Computed values

rev-vdW-DF2 run on MoF6 adsorbed on Si-terminated tetragonal MoSi2(112) precovered with 4.8 I per nm², 1.24 nm² cell (remark: the surface itself rearranges; the layer rearranges into a higher form than its reference, and a lower one may exist; a ligand has nearly left the adsorbed molecule) finished: Bader charge on the adsorbate (net) = -1.60 e, change in work function due to adsorption = 0.12 eV, wavenumber of the stiffest harmonic adsorbate mode = 683 cm⁻¹
r²SCAN+rVV10 run on fluorinated bixbyite Y2O3(111) at a bridging F coverage of 3.1 nm⁻², F atom (in C5HF6O2; bonded to C; 3.2 Å above the adsorbate-free surface's top heavy atom; one of 3 alike) of reacted hexafluoroacetylacetone (enol) (split into C5HF6O2 (on Y) and H (on O)), surface coverage 0.52 nm⁻² (remark: other products may be lower) finished: F–C bond length = 1.33 Å